First-principles data

Formula, Case, Theory, Shortest bond from adsorbate Rh to surface Rh [Å], "d(C_ads–Rh_surf), shortest [Å]", "d(O_ads–Rh_surf), shortest [Å]", Intramolecular Rh–C bond length of the adsorbed species [Å], Maximum C-O bond length within the adsorbate [Å], Longest intra-adsorbate C-C bond length [Å]
Rh(hfac)(CO)/Rh(100), hfac: hexafluoroacetylacetonate, rev-vdW-DF2, 2.57, 1.98, 2.01, 1.96, 1.36, 1.54